DFT results

[PBEsol] Cu4OCl2 (I4/mmm), at 9 GPa: lattice constant a = 3.708 Å, c-axis lattice parameter = 13.31 Å, calculated density = 6.190 g/cm^3, mean distance to the closest neighbouring atom = 2.045 Å, shortest O–neighbor distance in the first coordination shell = 1.854 Å, distance from oxygen to the furthest atom in its first coordination sphere = 1.854 Å
[PBEsol] Ag5Ti2F13 (No. 12), (001) plane strained biaxially by +1%: lattice constant a = 11.35 Å, unit-cell parameter b = 5.791 Å, c-axis lattice parameter = 8.262 Å, calculated density = 5.421 g/cm^3, mean distance to the closest neighbouring atom = 2.060 Å, shortest Ag–neighbor distance in the first coordination shell = 2.344 Å
[PBE] orthorhombic CsPbBr3: lattice constant a = 10.11 Å, unit-cell parameter b = 4.655 Å, c-axis lattice parameter = 17.18 Å, calculated density = 4.764 g/cm^3, mean distance to the closest neighbouring atom = 3.152 Å [expt.: a = 5.874 Å (perovskite, on the paper's own axes), density 4.87 g/cm³ (orthorhombic, 300 K)]
[PBE] LuNiFeO4 (R3m), -2% biaxial strain in the (0001) plane: lattice constant a = 3.350 Å, c-axis lattice parameter = 24.98 Å, calculated density = 7.251 g/cm^3, mean distance to the closest neighbouring atom = 1.964 Å, shortest Fe–neighbor distance in the first coordination shell = 1.886 Å, distance from iron to the furthest atom in its first coordination sphere = 1.935 Å
[PBEsol] alpha-Si3N4 (No. 159): lattice constant a = 7.771 Å, c-axis lattice parameter = 5.633 Å, calculated density = 3.163 g/cm^3, mean distance to the closest neighbouring atom = 1.732 Å, shortest N–neighbor distance in the first coordination shell = 1.726 Å, distance from nitrogen to the furthest atom in its first coordination sphere = 1.753 Å [expt.: a = 7.818, c = 5.591 Å (α, single crystal, X-ray diffraction), density 3.2 g/cm³ (α, 300 K)]
[PBEsol] BaSrNiBiO6 (F-43m): lattice constant a = 8.077 Å, calculated density = 7.421 g/cm^3, mean distance to the closest neighbouring atom = 2.122 Å
[r²SCAN] Sn2Ge3Si3 (No. 6), (001) plane strained biaxially by +2.4%: lattice constant a = 7.286 Å, unit-cell parameter b = 4.204 Å, c-axis lattice parameter = 7.088 Å, calculated density = 4.392 g/cm^3, mean distance to the closest neighbouring atom = 2.472 Å, shortest Sn–neighbor distance in the first coordination shell = 2.575 Å
[PBEsol] AgBSe2 (No. 8), under 5 GPa: lattice constant a = 8.253 Å, unit-cell parameter b = 3.222 Å, c-axis lattice parameter = 6.051 Å, calculated density = 6.387 g/cm^3, mean distance to the closest neighbouring atom = 2.066 Å, average nearest-neighbor distance at the 7-coordinate Ag site = 2.748 Å
[LDA] ZrSi4CGe4 (No. 160), under 3 GPa: lattice constant a = 3.424 Å, c-axis lattice parameter = 52.66 Å, calculated density = 4.716 g/cm^3, mean distance to the closest neighbouring atom = 2.229 Å, average nearest-neighbor distance at the 4-coordinate Zr site = 2.766 Å
[PBE] eta-Hf3N2 (No. 166), under uniaxial strain of +2% in the [0001] direction: lattice constant a = 3.203 Å, c-axis lattice parameter = 23.80 Å, calculated density = 13.27 g/cm^3, mean distance to the closest neighbouring atom = 2.279 Å, shortest N–neighbor distance in the first coordination shell = 2.264 Å, distance from nitrogen to the furthest atom in its first coordination sphere = 2.301 Å [expt.: unstrained Hf3N2 (ε, R-3m): a = 3.206, c = 23.26 Å (X-ray powder diffraction)]
[r²SCAN] BaAl4 (No. 139), under uniaxial strain of +0.75% in the [001] direction: lattice constant a = 4.550 Å, c-axis lattice parameter = 11.42 Å, calculated density = 3.446 g/cm^3, mean distance to the closest neighbouring atom = 2.875 Å, shortest Ba–neighbor distance in the first coordination shell = 3.494 Å, distance from barium to the furthest atom in its first coordination sphere = 3.650 Å [expt.: unstrained BaAl4 (I4/mmm): density 3.54 g/cm³ (X-ray density); unstrained BaAl4 (body-centred tetragonal, I4/mmm): a = 4.54, c = 11.16 Å]
[PBEsol] NiCu5 (P4/mmm): lattice constant a = 2.510 Å, c-axis lattice parameter = 10.62 Å, calculated density = 9.338 g/cm^3, mean distance to the closest neighbouring atom = 2.492 Å, shortest Ni–neighbor distance in the first coordination shell = 2.474 Å, distance from nickel to the furthest atom in its first coordination sphere = 2.510 Å
[PBEsol] In3GaSb4 (No. 156), (0001) plane strained biaxially by +3%: lattice constant a = 4.663 Å, c-axis lattice parameter = 14.71 Å, calculated density = 5.402 g/cm^3, mean distance to the closest neighbouring atom = 2.792 Å, shortest In–neighbor distance in the first coordination shell = 2.833 Å, distance from indium to the furthest atom in its first coordination sphere = 2.846 Å
[PBEsol] Ta2VC3 (Immm), -1.2% biaxial strain in the (100) plane: lattice constant a = 3.106 Å, unit-cell parameter b = 4.313 Å, c-axis lattice parameter = 9.121 Å, calculated density = 12.20 g/cm^3, mean distance to the closest neighbouring atom = 2.150 Å, shortest C–neighbor distance in the first coordination shell = 2.144 Å
[PBE] Na2Si2O5 (No. 123): lattice constant a = 3.440 Å, c-axis lattice parameter = 7.570 Å, calculated density = 3.377 g/cm^3, mean distance to the closest neighbouring atom = 1.888 Å, shortest O–neighbor distance in the first coordination shell = 1.698 Å, distance from oxygen to the furthest atom in its first coordination sphere = 1.757 Å [expt.: Na2Si2O5 (β, P21/c): density 2.567 g/cm³ (X-ray density, X-ray diffraction)]
[PBE+U] Mn2Sb2Fe2O9 (No. 14): lattice constant a = 5.942 Å, unit-cell parameter b = 8.677 Å, c-axis lattice parameter = 8.294 Å, conventional unit cell angle β = 90.10 °